{"compound": "titanium niobium aluminum carbide (TiNb4AlC2)", "space_group": "#187", "method": "PET-OMAD-S (machine-learned potential)", "lowest optical phonon frequency at Γ (imaginary shown as negative) [cm⁻¹]": 60.43}
{"compound": "indium gallium antimonide (InGaSb2)", "space_group": "#156", "method": "PBE+D3", "remark": "doubtful: it includes the strain energy of another functional's geometry", "heat of formation [eV/atom]": -0.11}
{"compound": "MoSSe", "space_group": "#62", "system": "two-dimensional structure, 3 layers", "method": "r²SCAN+D3(BJ)", "cleavage energy [J/m2]": 0.45}
{"compound": "lanthanum titanium silicide (LaTi3Si4)", "space_group": "#6", "system": "neutral vacant Si site (Va_Si) (site 3 of 4), 32-atom cell", "method": "LDA", "mean outward displacement of first-shell atoms from the defect site [Å]": 0.013, "maximum host-atom displacement [Å]": 0.147}
{"compound": "zinc metasilicate", "space_group": "#12", "system": "N substitutional on O (N_O) (next to 2 Si and 1 Zn), 1 in 18", "method": "B3LYP+D3(BJ)-ATM", "remark": "doubtful", "calculated largest gap near EF [eV]": 3.398}
{"compound": "SnGeSi2O8", "space_group": "P1", "method": "GGA-PBEsol", "volume [Å³ per atom]": 15.4}
{"compound": "2-MnP4", "space_group": "P-1", "method": "GGA-PBE", "heat of formation [eV/atom]": -0.40}
{"compound": "indium gallium aluminum nitride (InGa4AlN6)", "space_group": "#8", "method": "HSE06@PBE", "calculated largest gap near EF [eV]": 2.780, "calculated energy gap between occupied and unoccupied states [eV]": 2.780}
{"compound": "indium gallium zinc oxide(11-20) surface", "space_group": "#160", "system": "5.0 Å film", "method": "PBE0+D4", "remark": "doubtful: the cell's symmetry or starting geometry may have kept it from a lower structure", "ionization potential [eV]": 7.21}
{"compound": "rock salt stannous telluride(110) surface", "system": "11.3 Å film", "method": "r²SCAN", "γ_surf [J/m2]": 0.35}
{"compound": "Fe-Ru compound FeRu", "space_group": "#227", "system": "(001) slab, 3.7 Å film", "method": "r²SCAN+rVV10", "remark": "not the ground state", "magnetic moment per atom [μ_B/atom]": 1.73}
{"compound": "titanium vanadium silicide (TiVSi2)", "space_group": "#65", "system": "(010) slab, 4.2 Å film", "method": "GGA-PBEsol", "average nearest-neighbor distance [Å]": 2.514, "z_max − z_min of the slab's atomic positions [Å]": 2.090, "minimum nearest-neighbour distance [Å]": 2.497}
{"compound": "barium gallium arsenide (BaGa2As2)", "space_group": "#14", "system": "(010) slab, 20.2 Å film", "method": "GGA-PBE", "ionization potential [eV]": 4.18}
{"compound": "indium gallium phosphide (In5GaP6)", "space_group": "#157", "system": "(10-10) slab, 6.2 Å film", "method": "HSE06@PBE", "calculated direct band gap [eV]": 2.013}
{"compound": "Nb", "system": "(111) film, about 8 Å thick, with Ta for the outermost Nb", "method": "GGA-PBE", "WF [eV]": 3.84}
{"compound": "aluminium antimonide(110) surface", "system": "10.9 Å film", "method": "PET-OMAD-S+D3(BJ) (machine-learned potential)", "γ_surf [J/m2]": 0.86}